Calculated properties

HSE06 + Boltzmann transport with a constant mean free path run on 1T'-TaTe2 (C2/m), r2SCAN structure, axes b < c < a (remark: the same calculation in r2SCAN missed its lab check; without dispersion, so weakly bound layers or chains may lie too far apart; so anisotropic that a polycrystal's value can lie far from the mean) finished: apparent carrier density from the size of the mean Hall coefficient at 295 K = 0.931 ×10²² cm⁻³, Hall mobility at 295 K per nm of mean free path = 1.71 cm²/(V s)
r2SCAN+SOC + Boltzmann transport with a constant mean free path run on NaLuPd6O8 (Pm-3), relaxed using the r2SCAN functional (remark: the same calculation in r2SCAN missed its lab check; it has a gap, or nearly one, in some functional, so may be no metal) finished: apparent carrier density from the size of the mean Hall coefficient at 295 K = 1.12 ×10²² cm⁻³, Hall mobility at 295 K per nm of mean free path = 0.530 cm²/(V s)